r2SCAN predicts that Ni2GeP (021) in Pbcm (ISPIN = 1) has a work function of 4.78 eV.